First-principles data

Co substituting for Si at the Σ9 (221)[1-10] symmetric tilt grain boundary in fluorite CoSi2, substituting for Si 0.8 Å from the boundary plane, one antisite atom per 1.27 nm²
functional: DFT (r2SCAN)
remark: not checked against measurements; a lower, rearranged form isn't counted; the antisite atom relaxes over 1 Å off that site
solute binding energy relative to a substitutional site in bulk CoSi2, negative if bound: -0.65 eV